Within r²SCAN, ScInBiO2 (I4mm) is found to have a density of 7.267 g/cm³, a mean distance to the nearest neighbour of 2.345 Å, a mean distance from Sc to its 4 nearest neighbours of 2.052 Å and a mean distance from In to its 4 nearest neighbours of 2.220 Å.
Within r2SCAN+D3(BJ), BiSb3Se8 (P1) is found to have a density of 5.851 g/cm³, a mean distance to the nearest neighbour of 2.532 Å, a lattice constant a of 5.981 Å, a lattice constant b of 8.098 Å, a lattice constant c of 8.354 Å and a mean distance from Sb to its 5 nearest neighbours of 2.824 Å.
Within r²SCAN, TaMoRu5Co (I4mm) is found to have a density of 12.58 g/cm³, a mean distance to the nearest neighbour of 2.661 Å, a lattice constant a of 5.408 Å, a lattice constant c of 15.19 Å, a mean distance from Ta to its 12 nearest neighbours of 2.709 Å and a mean distance from Mo to its 12 nearest neighbours of 2.687 Å.
Ba4CuAu2 (C2/m) was studied in r²SCAN, where its density equals 6.026 g/cm³, its mean distance to the nearest neighbour equals 2.985 Å, its lattice constant a equals 15.47 Å, its lattice constant b equals 4.987 Å, its lattice constant c equals 8.413 Å and its β of the conventional cell equals 121.3 °.
Within r²SCAN, Lu2W3O12 (C2/c) is found to have a density of 8.160 g/cm³, a mean distance to the nearest neighbour of 1.859 Å, a lattice constant a of 7.528 Å, a lattice constant b of 11.18 Å, a lattice constant c of 11.18 Å and a mean distance from Lu to its 8 nearest neighbours of 2.326 Å.
CuSn3O4 (I4mm) was studied in r2SCAN+D3(BJ), where its density equals 5.987 g/cm³, its mean distance to the nearest neighbour equals 2.045 Å, its lattice constant a equals 5.357 Å, its lattice constant c equals 9.348 Å, its mean distance from Sn to its 4 nearest neighbours equals 2.216 Å and its mean distance from Cu to its 4 nearest neighbours equals 1.942 Å.
SrPbCu4O6 (C2/m) was studied in r²SCAN, where its density equals 6.626 g/cm³, its mean distance to the nearest neighbour equals 2.020 Å, its lattice constant a equals 7.849 Å, its lattice constant b equals 7.125 Å, its lattice constant c equals 6.105 Å and its β of the conventional cell equals 108.8 °.
Zn2C2P3N (Cc) was studied in HSE, where its density equals 2.572 g/cm³, its mean distance to the nearest neighbour equals 1.641 Å, its lattice constant a equals 5.985 Å, its lattice constant b equals 14.30 Å, its lattice constant c equals 8.176 Å and its β of the conventional cell equals 105.0 °.